Formula & Symmetry & System & Theory & Remark & Result & experiment \\
\hline
trigonal ordered Ge0.5Si2.5C & P3m1 & - & BLYP & - & electronic DOS in a window of about ±0.2 eV centered on the Fermi energy 0.188 states/eV per atom & - \\
hexagonal Ag-Pd-Sn compound Ag2PdSn & P-6m2 & (11-20) facet, thickness t = 9.0 Å & HSE & - & electronic DOS in a window of about ±0.2 eV centered on the Fermi energy 0.335 states/eV per atom & - \\
hexagonal yttrium copper arsenide Y2CuAs2 & P6_3/mmc & - & SOGGA & doubtful & electronic DOS in a window of about ±0.2 eV centered on the Fermi energy 0.350 states/eV per atom & - \\
monoclinic Mo-Ru compound MoRu6 & C2/m & (001) facet, thickness t = 11.9 Å & WC & - & electronic DOS in a window of about ±0.2 eV centered on the Fermi energy 1.180 states/eV per atom & - \\
tetragonal uranium ruthenium silicide URu2Si2 & I4/mmm & (100) facet, thickness t = 8.2 Å & GGA-PBEsol & not the ground state & electronic DOS in a window of about ±0.2 eV centered on the Fermi energy 1.668 states/eV per atom; spin polarisation near the Fermi level 57.19 %; largest local spin magnetic moment μ_spin 1.787 Bohr magnetons & - \\
SrPdIn & P-62m & (10-10) surface, 13.0 Å film & r²SCAN & doubtful & electronic DOS in a window of about ±0.2 eV centered on the Fermi energy 0.566 states/eV per atom & - \\
CaVO3 & - & (100) film, about 8 Å thick, with S for the outermost O & r²SCAN & doubtful & electronic DOS in a window of about ±0.2 eV centered on the Fermi energy 0.173 states/eV per atom; spin polarisation near the Fermi level 99.76 % & - \\
orthorhombic zirconium cobalt silicide ZrCoSi & Pnma & (001) facet, thickness t = 17.6 Å & GGA-PBEsol & - & electronic DOS in a window of about ±0.2 eV centered on the Fermi energy 0.808 states/eV per atom & - \\
AgCu7 & - & (100) film, about 7 Å thick, with Ti for the outermost Ag & HSE & - & electronic DOS in a window of about ±0.2 eV centered on the Fermi energy 0.362 states/eV per atom & - \\
monoclinic Ga-Al compound Ga5Al7 & C2/m & (100) facet, thickness t = 6.6 Å & OFR2 & doubtful & electronic DOS in a window of about ±0.2 eV centered on the Fermi energy 0.479 states/eV per atom & - \\
NbIr8 & I4/mmm & - & r²SCAN+SOC & - & electronic DOS in a window of about ±0.2 eV centered on the Fermi energy 0.812 states/eV per atom & - \\
NpAs2 & P4/nmm & - & DFT-LDA & - & electronic DOS in a window of about ±0.2 eV centered on the Fermi energy 2.483 states/eV per atom; spin polarisation near the Fermi level 85.37 %; largest local spin magnetic moment μ_spin 2.919 Bohr magnetons & ordered moment 1.45 μB (single crystal, for Np, ferromagnetic phase below 18 K, moments along c, neutron diffraction) \\
tetragonal Ni-Cu compound NiCu4 & I4/m & (110) facet, thickness t = 11.9 Å & GGA-PBEsol & - & electronic DOS in a window of about ±0.2 eV centered on the Fermi energy 0.430 states/eV per atom & - \\
trigonal Ru-Cu-Al compound Ru3CuAl2 & P-3m1 & - & r²SCAN+D3(BJ)-ATM & - & electronic DOS in a window of about ±0.2 eV centered on the Fermi energy 1.027 states/eV per atom & - \\
monoclinic Ti-Nb compound TiNb4 & C2/m & (100) facet, thickness t = 13.4 Å & HSE & - & electronic DOS in a window of about ±0.2 eV centered on the Fermi energy 0.944 states/eV per atom & - \\
Rh5NiIn6 & P2/m & (001) surface, 6.8 Å film & optB88-vdW & - & electronic DOS in a window of about ±0.2 eV centered on the Fermi energy 0.443 states/eV per atom & - \\
TaCo3 & I4/mmm & - & HSE & - & electronic DOS in a window of about ±0.2 eV centered on the Fermi energy 0.422 states/eV per atom & - \\
Sr2RuGa3 & P63/mmc & (10-10) surface, 9.9 Å film & r²SCAN+rVV10 & - & electronic DOS in a window of about ±0.2 eV centered on the Fermi energy 0.568 states/eV per atom & - \\
MgLaRhSi2 & I-4m2 & - & r²SCAN+SOC & - & electronic DOS in a window of about ±0.2 eV centered on the Fermi energy 0.393 states/eV per atom & - \\
palladium gold tin antimonide PdAuSn6Sb2 & - & (100) film, ≈12-Å-thick layer with the outermost Sn substituted by Bi, indices in the ordered crystal's lattice basis & r²SCAN & - & electronic DOS in a window of about ±0.2 eV centered on the Fermi energy 0.449 states/eV per atom & - \\
tetragonal Ti-V-Cr-Mn compound TiVCrMn & P4mm & (110) facet, thickness t = 4.1 Å & HSE & doubtful: a missing or small moment may come from starting with too little spin, or none & electronic DOS in a window of about ±0.2 eV centered on the Fermi energy 0.871 states/eV per atom & - \\
tetragonal Fe2Ce2O3S2 & I4/mmm & - & rMS-RPBEl & doubtful & electronic DOS in a window of about ±0.2 eV centered on the Fermi energy 1.117 states/eV per atom; spin polarisation near the Fermi level -87.79 %; largest local spin magnetic moment μ_spin 3.181 Bohr magnetons & - \\
monoclinic VMoS3Se & Cm & sheet, layer number N = 1 & rVV10 & - & electronic DOS in a window of about ±0.2 eV centered on the Fermi energy 0.649 states/eV per atom & - \\
orthorhombic yttrium zinc germanide YZn2Ge2 & Cmcm & (001) facet, thickness t = 7.9 Å & r²SCAN & - & electronic DOS in a window of about ±0.2 eV centered on the Fermi energy 0.389 states/eV per atom & - \\